DFT results

We ran DFT-r2SCAN on La2YRhO6 (space group Pmn2_1) and found that its heat of formation is -3.05 eV atom⁻¹.
We ran DFT-r2SCAN on BaLa3Y2ScHfO12(11-1) surface (space group P1) and found that its γ_surf is 1.28 J/m2.
When the (010) surface of Mn3FeTiN4 (space group Cmm2) is calculated with DFT-r2SCAN, the work function Φ is 3.82 eV.
When CuCd2AlSe4 (space group I-42m) is calculated with DFT-r2SCAN, the incompressibility is 60 GPa.
We ran DFT-HSE06 on BNO4 (space group Cc) and found that its calculated lowest direct bandgap is 3.74 eV.
We ran DFT-r2SCAN on BiOsO4 (space group Cmcm) and found that its total magnetic moment per atom is 0.00 μB/atom.
When SrMoFe (space group P4/nmm) is calculated with DFT-r2SCAN, the total magnetic moment per atom is 0.00 μB/atom.
When Nb3V2Te4 (space group C2/m) (j: 0.48, double counting: fixed, bands: pbesol, kelvin: 600) is calculated with PBEsol+DMFT at 600 K with J = 0.48 eV and a fixed double counting, the magnetic-ion PDOS normalized to the total DOS at the poorer DMFT gap edge (0 when the gap is absent or determined by a wide band) is 0.00 %.
When YHf3N3 (space group R-3m) is calculated with DFT-r2SCAN, the calculated band gap E_g is 0.00 eV.
We ran DFT-r2SCAN on In2TaO5 (space group Cc) and found that its ρ_calc is 7.39 g/cm3, its energy above the lowest-energy combination of other phases is 50 meV per atom and its energy of cohesion is 5.68 eV atom⁻¹.
We ran DFT-r2SCAN on Ga7C (space group C2/m) and found that its total magnetic moment per atom is 0.00 μB/atom.
We ran DFT-r2SCAN on Ag2PtZrO5 (space group P2_1/c) and found that its heat of formation is -1.33 eV atom⁻¹.
We ran DFT-r2SCAN on Co3Cu4 (space group I4/mmm) and found that its ρ_calc is 9.13 g/cm3, its energy of cohesion is 4.20 eV atom⁻¹ and its density of states at the Fermi level is 0.47 per eV per atom.
We ran DFT-r2SCAN on PdPtZn2 (space group P4/mmm) and found that its mass of zinc liberated in step 1 relative to initial sample mass is 7.6 %.
We ran DFT-r2SCAN on HfMo2Mn (space group Fm-3m) and found that its total magnetic moment per atom is 0.00 μB/atom.
We ran DFT-r2SCAN on LaNiSb (space group P63/mmc) and found that its incompressibility is 88 GPa.
When Cr5O12 (space group R-3c) is calculated with DFT-HSE06, the largest local moment is 2.35 μ_B, the saturation magnetisation μ_0M_s is 0.00 T and the min(E_non-FM) − E_FM is -18 meV per magnetic atom.
We ran DFT-r2SCAN on LaCu2Au4 (space group P2_1/c) and found that its volume is 18.4 Å³ per atom.
We ran DFT-r2SCAN on MgCr3Se4 (space group Pm-3m) and found that its incompressibility is 78 GPa.
We ran r2SCAN+U+rVV10 on YBiCoO6 (space group P-1) and found that its volume is 12.4 Å³ per atom.
We ran PBEsol+DMFT at 600 K with a fixed double counting on La2Co15Ni2 (space group R-3m) (double counting: fixed, bands: pbesol, kelvin: 600) and found that its magnetic-ion PDOS normalized to the total DOS at the poorer DMFT gap edge (0 when the gap is absent or determined by a wide band) is 0.00 % and its mean persistent Co moment (DMFT) is 0.78 μ_B.
When Ca2Cu3Mn3Ti2Tc6O24 (space group P2) is calculated with r2SCAN+U, the volume is 10.7 Å³ per atom.
We ran r2SCAN+rVV10 on CdAlGeAs3 (space group P222_1) and found that its heat of formation is -0.28 eV atom⁻¹.
We ran DFT-r2SCAN on MgPdC (space group P-3) and found that its total magnetic moment per atom is 0.00 μB/atom.
When Cu3MgO4 (space group Pmm2) is calculated with r2SCAN+U, the calculated lowest direct bandgap is 1.07 eV.
When CaYMnZrO6 (space group Cc) is calculated with DFT-r2SCAN, the largest local moment is 3.45 μ_B, the saturation magnetisation μ_0M_s is 0.38 T and the min(E_non-FM) − E_FM is 24 meV per magnetic atom.
When V7O13 (space group P-1) is calculated with DFT-r2SCAN, the largest local moment is 1.21 μ_B, the saturation magnetisation μ_0M_s is 0.53 T, the magnitude of the spin polarization at the Fermi level is 100 % and the min(E_non-FM) − E_FM is 18 meV per magnetic atom.
When W2RuSi3 (space group P2_1) is calculated with DFT-r2SCAN, the volume is 14.0 Å³ per atom.
We ran r2SCAN+rVV10 on BeSi2Sb2 (space group C2/c) and found that its total magnetic moment per atom is 0.00 μB/atom.
When HfO(NO3)2 (space group I-4) is calculated with r2SCAN+rVV10, the volume is 13.9 Å³ per atom.
We ran DFT-HSE06 on Na21CaZr12O35(NO2) (space group Cm) and found that its total magnetic moment per atom is 0.00 μB/atom.
When CuMgGe3N5 (space group Cc) is calculated with DFT-r2SCAN, the volume is 11.4 Å³ per atom.